Calculated properties

* gas-phase dissociative ionization e⁻ + ZnMe(NMe2) → ZnMe + NMe2⁺ + 2 e⁻: ωB97M-V//ωB97X-D3(BJ) (remark: not checked against measurements; unsure, as CCSD(T) disagrees; a ground state's spin is unsure; the ion is taken intact, though it has a lower isomer) 0 K thermochemical threshold energy 11.77 eV
* I atom transfer from adsorbed SiBr3I to the Si-terminated TaSi2(10-12) surface, leaving SiBr3*: RPBE//rev-vdW-DF2 (remark: the reactant is unbound in this method, so this means little) activation energy from the adsorbed reactant 0.29 eV
* amorphous InGaZnO4 (cooled at 270 K/ps), O atom (bonded to 1 Ga and 3 Zn; 2.53 Å from the defect) at an O vacancy holding two H (charge 0; as two H on metals; the missing O was bonded to 1 In, 1 Ga and 2 Zn; nearest metals Ga at 1.8 Å, Zn at 2.0 Å, In at 2.2 Å, Zn at 2.3 Å and In at 3.6 Å): HSE06 on r2SCAN geometries (remark: such values missed their lab check; a learned potential made the glass; the sign means little, as η is near 1) ¹⁷O C_Q -2.33 MHz
* product complex of the gas-phase reaction MoOF4 + Si(OH)3(Si(OH)3) → MoO(Si(OH)3)F3 + SiF(OH)3, singlet; second reactant: a molecular model of an oxygen vacancy, which is an Si-Si bond; surface modeled: silica: ωB97X-D3(BJ) Si–F distance (bond formed in the reaction) 1.59 Å, MBO of the Si–F bond that forms in the reaction 1.13
* hafnium (P63/mmc, no. 194), Be replacing Hf at the I2 fault, (0001) plane,: PBEsol on r2SCAN geometries (remark: not checked against measurements) segregation energy at the site closest to the fault plane (negative = bound) -0.128 eV, ΔE_seg (most favorable site near the fault, negative = segregation favored) -0.124 eV
* the coincidence interface of Cu(111) with Ru(0001), matched at 13:12 surface cells, rotated by 16.1°, Ru strained by -2.7% and -2.7%: RPBE (remark: not checked against measurements; an idealized interface) cleavage work within the copper, leaving the interfacial copper layer attached 2.30 J m-2
* monoclinic gallium oxide, C interstitial defect, charge +3, spin 1/2, about Cs symmetry, nucleus: O with 1 C at 1.35 Å and 1 Ga at 1.96 Å, 1.35 Å from the atom with the most spin: PBEsol on HSE06 geometries (remark: this charge is never the stable one) isotropic hyperfine parameter a for ¹⁷O -54.8 MHz, uniaxial hyperfine constant b of the oxygen-17 nucleus (A∥ = a + 2b) -9.97 MHz, ¹⁷O quadrupole coupling constant -6.78 MHz, atomic spin population (Voronoi partitioning) 0.063 electrons
* amorphous indium gallium zinc oxide with an atomic ratio of In:Ga:Zn = 2:1:2, O atom (of a hydroxyl; neighbours In at 2.16 Å (which has 6 O), In at 2.31 Å (6 O); H at 0.969 Å; 0.97 Å from the defect) at interstitial H (charge +1; as a hydroxyl; nearest metals In at 2.6 Å, In at 2.7 Å, Zn at 2.7 Å, Zn at 2.8 Å and Zn at 3.0 Å): LAK with a full core hole on r2SCAN geometries (remark: such values missed their lab check; a learned potential made the glass) defect-induced shift of the same atom's O K-edge onset 1.59 eV, O K-edge NEXAFS centroid shift referenced to the same atom without the defect 0.72 eV
* gaseous AlCl2(OiPr), name: dichloro(isopropoxo)aluminium: PBE0-D3(BJ)//ωB97X-D3(BJ) (remark: not checked against measurements) vertical ionization energy 10.33 eV, adiabatic IP 9.63 eV, adiabatic electron affinity 1.03 eV, VDE of the anion 2.42 eV
* the reaction 39 NiSi(s) + Ni(iPr-dad)2(g) → 20 Ni2Si(s) + Si3N4(s) + 16 SiC(s) + 16 H2(g), iPr-dad: 1,4-diisopropyl-1,4-diazabutadiene: r2SCAN+rVV10//rev-vdW-DF2 (remark: this method missed its lab check, putting depositions too far uphill) electronic energy of reaction -9.27 eV, ΔrG at 200 °C, pi = 1 bar for every gas -20.49 eV, ΔrG at 300 °C, pi = 1 bar for every gas -22.14 eV, ΔrG at 400 °C, pi = 1 bar for every gas -23.76 eV
* hydroxylated α-Al2O3(0001) with a bridging OH density of 15.3 nm⁻², band of the rock of SiH3 bonded to O (the lower in wavenumber of 2 such; one mode per cell) at the reacting site after the step O-H* + SiH3(NSi2H6) → O-SiH3* + disilazane, A_cell = 1.4 nm²: PBEsol (remark: not checked against measurements; the product may have lower forms; rough, from few k-points) integrated IR absorption intensity per cell, summed over both in-plane polarisations 190 km/mol
* (0001) surface of β-Si3N4 terminated by NH2 (6.0 nm⁻²) and NH (6.0 nm⁻²), etch step (*N)2(*NH)GeF + HF(g) → (*N)2GeF2···*NH2 (HF adding across the Ge-N back bond (to *NH); Ge in place of the reacting Si atom), 1.50 nm² slab model: RPBE//r2SCAN+rVV10 (remark: r2SCAN+rVV10 missed its lab check on barriers; a higher saddle may lie on the way) barrier height ΔE‡ above the adsorbed pre-reaction complex 1.33 eV, E(TS) − E(separated reactants) 0.84 eV, reverse activation energy 0.39 eV
* Si0.5Ge0.5(100)-(2×1) with the dangling bond of every dimer atom saturated by one H, N atom (in C9H24HfN3; bonded to 2 C and Hf; one of 3 alike) of the adsorbed product of the step Si-H* + Hf(NEtMe)4 → Si-Hf(NEtMe)3* + HNEtMe, surface coverage 0.82 nm⁻²: r2SCAN ΔSCF on r2SCAN+rVV10 geometries (remark: not checked against measurements; one random arrangement of the alloy; the product may have lower forms) change in N 1s binding energy from its value for N bonded to 2 C and one Hf in tetrakis(ethylmethylamido)hafnium(IV) vapour -0.06 eV, initial-state component of the N 1s XPS chemical shift relative to nitrogen bonded to 2 C and Hf in gaseous tetrakis(ethylmethylamido)hafnium 1.21 eV, final-state term ΔE_final of the N 1s binding-energy shift from N with 2 C and one Hf as nearest neighbours in Hf(NEtMe)4 vapour -1.27 eV
* anatase TiO2 supercell of 16 formula units with 2 Ti replaced by Sc and 1 O vacancy, lowest arrangement found, stress-free, space group Pm, the ideal anatase cell's axes a ≤ b, single domain at 0 K and fixed strain: r2SCAN+rVV10 with PBEsol's Born charges and ε∞ (remark: this method missed its lab check) dielectric constant along b between fields of ±1 MV/cm 53.7, induced polarisation along the b axis at 1 MV/cm, in the stiffer sense 4.55 μC cm⁻², stored energy density U under an electric field of 1 MV/cm in the less polarizable sense along b 2.22 J/cm³, electric-field-induced polarisation under 1 MV/cm in the more polarisable sense of the b axis 4.79 μC cm⁻², stored energy density ∫E dP from 0 to 1 MV/cm along b, on the softer side of the P–E curve 2.35 J/cm³
* hydroxylated monoclinic ZrO2(-111) surface with a bridging OH density of 4.5 nm⁻², reaction (O)2Zr(NMe2)2* + H2O → (O)2Zr(NMe2)(OH)* + HNMe2 (co-reactant's ligand exchange; following O-H* + Zr(NMe2)4 → O-Zr(NMe2)3* + HNMe2 and then O-H* + O-Zr(NMe2)3* → (O)2Zr(NMe2)2* + HNMe2; the grafted Zr is bonded to four O of the surface), lateral cell area of 1.33 nm²: r2SCAN+rVV10 (remark: this method missed its lab check on barriers; a higher saddle may lie on the way; the saddle covers only a later part of the step) activation energy from the start of the reaction path 0.21 eV, apparent activation energy (TS relative to the separated reactants) -1.34 eV, activation energy of the reverse reaction starting from an intermediate 0.26 eV, overall barrier height, largest energy difference between any state and a later, higher one, counting desorption 1.59 eV
* half-Heusler PdMgSb, geometry optimized at the r²SCAN level: PBEsol + Boltzmann transport with a constant relaxation time (remark: the same calculation in r2SCAN missed its lab check on Hall coefficients for a constant mean free path) initial slope dρ_H/dB of the ordinary Hall resistivity at 295 K (negative if electron-like) 1.58 ×10⁻¹⁰ m³/C
* low quartz (silica), substitutional C on the Si site, charge state 0, C2 symmetry: PBEsol at r2SCAN's lattice mean separation of the defect's carbon atom from 4 neighbouring oxygen atoms 1.393 Å
* Si-Si oxidation by H2O2(aq) at SiHF-Si (edge of H-passivated Si10 cage, Si(100) cluster model), 3 extra explicit H2O, [etchant] = 1 M, multistep oxidation pathway: ωB97M-V/SMD//B3LYP-D4 (remark: this method missed its lab check) maximum Gibbs energy rise from the reactants or any minimum to a later transition state at 25 °C 87.9 kJ mol⁻¹, base-10 logarithm of the per-bond Eyring rate in s⁻¹ at 25 °C and an etchant concentration of 1 mol L⁻¹ -2.6, Eyring log(k2/M⁻¹ s⁻¹) per bond at 25 °C and infinite dilution -2.6
* Cu_5 on Si(111):CH3, one CH3 per outermost Si atom, lowest-energy structure found, unreacted with the surface: PBEsol (remark: the same calculation in r2SCAN+rVV10 missed its lab check; may include a change of the surface itself; a cluster changed between flat and heaped in this method; the flat form may be barely stable, or a saddle) formation energy per metal atom (reference: bulk metal) 1.99 eV, mean adsorption energy per atom relative to free atoms (positive = exothermic) 2.09 eV, dissociation energy into adsorbed 3-atom and 2-atom clusters 2.26 eV
* reaction Ru(C6H6)(chd)* → Ru(chd)* + C6H6* on Al-terminated RuAl(100), chd: 1,3-cyclohexadiene: harmonic transition-state theory on RPBE//rev-vdW-DF2 (remark: only an estimate, as no saddle converged; the reactant is unbound in this method, so this means little) 200 °C forward rate constant, log10(k/s⁻¹) -3.7, 300 °C forward rate constant, log10(k/s⁻¹) -0.8, 400 °C forward rate constant, log10(k/s⁻¹) 1.2
* carbon (Fd-3m, no. 227), (111)-oriented surface, slab: 18.5 Å, atomic plane spacing at cut: 1.54 Å, reconstruction cell: 2.52 × 4.36 Å, site: outermost C: r2SCAN partial charge from Bader analysis -0.05 e, minimum C-C distance 1.438 Å, local magnetic moment 0.16 μB
* gas-phase reaction AlHMe2 → AlMe2 + H: a collision-limit estimate on PBE0-D3(BJ) (remark: not checked against measurements) log10 of the upper limit to the high-pressure-limit rate constant (s⁻¹) at 200 °C -20.6, log10 of the upper limit to the high-pressure-limit rate constant (s⁻¹) at 300 °C -14.1, log10 of the upper limit to the high-pressure-limit rate constant (s⁻¹) at 400 °C -9.6
* rutile germanium dioxide (P42/mnm, no. 136), substitutional Cu on the Ge site, global-minimum configuration found for each charge state: HSE06 (remark: the supercell may bias an open shell's anisotropy; not checked against measurements) sensitivity of the defect formation energy to biaxial tensile strain in the (001) plane, charge state -1, electron chemical potential at the VBM -34 meV/%, linear coefficient of E_f(ε) for uniaxial stress in the [100] direction, ε > 0 in tension, charge state -1, εF at the VBM -9 meV/%
* gas-phase DI process e⁻ + InCl2(NiPr2) → 2e⁻ + InCl2⁺ + NiPr2: ωB97M-V//ωB97X-D3(BJ) (remark: not checked against measurements) 0 K thermochemical threshold energy 10.55 eV